Computed values

Compound, Space group, Method, Result
RbAuSe, Cmcm, LDA, m_h* (harmonic average over directions) 0.675 m_e
Ca2ZnO3, C2/m, PBEsol, Θ_D (elastic) 505.4 K